DFT results

[N12] Nb8Fe (Fmmm), (001) surface, 13.6 Å film (remark: doubtful: it includes the strain energy of another functional's geometry): surface energy per unit area = 2.54 J/m²
[DFT-r2SCAN] Ru3Co2 (P-3m1), (10-10) surface, 9.1 Å film (remark: doubtful: it includes the strain energy of another functional's geometry): surface energy per unit area = 2.54 J/m²
[DFT (LDA)] MnFeHfSi2 (I-4m2), (100) surface, 7.4 Å film (remark: doubtful: it includes the strain energy of another functional's geometry): surface energy per unit area = 2.77 J/m²
[DFT (LDA)] KBiO2 (C2/c), (100) surface, 9.6 Å film: surface energy per unit area = 0.73 J/m²
[DFT-HSE06] MnAuAg (I4mm), (100) surface, 8.3 Å film (remark: doubtful: it includes the strain energy of another functional's geometry): surface energy per unit area = 1.15 J/m²
[r²SCAN+SOC] ScHf2Si2 (P4/mbm), (100) surface, 3.5 Å film (remark: doubtful: it includes the strain energy of another functional's geometry): surface energy per unit area = 2.27 J/m²
[DFT-HSE06] WNi2 (P6/mmm), (10-10) surface, 10.5 Å film (remark: doubtful: it includes the strain energy of another functional's geometry): surface energy per unit area = 2.76 J/m²
[DFT-r2SCAN] Tb2BiO2 (I4/mmm), (101) surface, 3.7 Å film: surface energy per unit area = 0.78 J/m²
[DFT (LDA)] RbCl2F (Cm), (010) surface, 11.5 Å film (remark: doubtful: it includes the strain energy of another functional's geometry): surface energy per unit area = 0.15 J/m²
[vdW-DF2] Ti3Ni (Cmcm), (001) surface, 8.2 Å film (remark: doubtful: it includes the strain energy of another functional's geometry): surface energy per unit area = 1.59 J/m²
[DFT-r2SCAN] IrRh2Pt (R-3m), (10-10) surface, 7.8 Å film: surface energy per unit area = 2.55 J/m²
[DFT-r2SCAN] HfZrGa2 (I41md), (110) surface, 6.8 Å film: surface energy per unit area = 1.75 J/m²
[vdW-DF3-opt1] CaZnPH (R-3m), (11-20) surface, 9.9 Å film (remark: doubtful: it includes the strain energy of another functional's geometry): surface energy per unit area = 0.92 J/m²
[DFT-HSE06] RhPt2Zn3 (P4/mmm), (101) surface, 11.4 Å film (remark: doubtful: it includes the strain energy of another functional's geometry): surface energy per unit area = 1.97 J/m²
[DFT-r2SCAN] WMn2Al (Fm-3m), (110) surface, 8.3 Å film (remark: doubtful: it includes the strain energy of another functional's geometry): surface energy per unit area = 1.77 J/m²
[DFT-HSE06] Y5Pd4In (P4/mmm), (101) surface, 6.9 Å film (remark: doubtful: it includes the strain energy of another functional's geometry): surface energy per unit area = 1.36 J/m²
[DFT-PBEsol] Pb6S5Te (C2/m), (010) surface, 12.8 Å film: surface energy per unit area = 0.39 J/m²
[MS1] SnBiSe3 (P21/m), (010) surface, 6.0 Å film (remark: doubtful: it includes the strain energy of another functional's geometry): surface energy per unit area = 0.33 J/m²
[DFT-HSE06] LiP (P21/c), (010) surface, 4.9 Å film (remark: doubtful: it includes the strain energy of another functional's geometry): surface energy per unit area = 0.62 J/m²
[WC] ordered RbCl0.8I0.2 (I4/mmm), (110) surface, 10.1 Å film: surface energy per unit area = 0.12 J/m²
[DFT-r2SCAN] BaVN3 (Cmcm), (100) surface, 8.5 Å film (remark: doubtful: it includes the strain energy of another functional's geometry): surface energy per unit area = 1.26 J/m²
[DFT-HSE06] HgSnS (P3m1), (11-20) surface, 3.9 Å film (remark: doubtful: it includes the strain energy of another functional's geometry): surface energy per unit area = 0.14 J/m²
[DFT-r2SCAN] CrCo2 (Cmcm), (010) surface, 6.4 Å film (remark: doubtful: it includes the strain energy of another functional's geometry): surface energy per unit area = 2.68 J/m²
[MACE-MPA-0 (machine-learned potential)] Ti3Ru2Pt (P4/mmm), (101) surface, 11.7 Å film: surface energy per unit area = 2.28 J/m²
[PET-OMAD-S (machine-learned potential)] Ti3Nb2Al2 (R-3m), (0001) surface, 6.7 Å film: surface energy per unit area = 2.33 J/m²
[EAM (force field)] CoPt2Ni4 (R3m), (11-20) surface, 3.9 Å film: surface energy per unit area = 2.43 J/m²
[DFT-PBEsol] K2CuNbS4 (Fddd), (100) surface, 4.1 Å film: surface energy per unit area = 1.10 J/m²
[DFT-r2SCAN] HfNbTi3C5 (I4mm), (110) surface, 6.6 Å film: surface energy per unit area = 1.67 J/m²
[DFT-HSE06] Hf5Zr2N2 (C2/m), (010) surface, 8.8 Å film (remark: doubtful: it includes the strain energy of another functional's geometry): surface energy per unit area = 1.62 J/m²
[DFT-r2SCAN] Pb4SnSe2Te3 (I4mm), (100) surface, 8.9 Å film: surface energy per unit area = 0.23 J/m²
[DFT-r2SCAN] RuCo4Ni3 (Pmm2), (110) surface, 6.1 Å film (remark: doubtful): surface energy per unit area = 2.17 J/m²
[r²SCAN+D3(BJ)] IrIn2O6 (P42/mnm), (001) surface, 4.9 Å film (remark: doubtful: it includes the strain energy of another functional's geometry): surface energy per unit area = 1.94 J/m²